Computed values

r2SCAN meta-GGA predicts that an O atom (bonded to 1 In and 3 Zn; 2.43 Å from the defect) at an O vacancy (charge +2; the missing O was bonded to 1 Ga and 2 Zn; nearest metals Zn at 2.1 Å, Zn at 2.3 Å, Ga at 2.9 Å, Zn at 3.1 Å and Zn at 3.2 Å) in In-Ga-Zn oxide (amorphous, 1:1:4 metal atomic ratio) (remark: such values missed their lab check; a learned potential made the glass) has a C_Q(¹⁷O) of 2.61 MHz and a quadrupolar asymmetry of 0.68.
r2SCAN meta-GGA predicts that W_Al substitution at the metastable configuration of the coincidence-site-lattice interface between RuAl(110) and O-terminated α-quartz SiO₂(0001) (substituting for Al 2.7 Å from the interface plane, one solute atom per 1.26 nm², matched at 10:6 surface cells, rotated by 0°, SiO2 strained by 1.1% and -1%) (remark: not checked against measurements; an idealized interface, with no sites tried inside the SiO2; the partner has distorted; the clean interface may be only metastable; may not be fully relaxed; the host has moments that may be an artifact; the interface was relaxed in a higher electronic state) has a ΔE_seg from a substitutional site in bulk RuAl (negative = attractive) of 1.00 eV.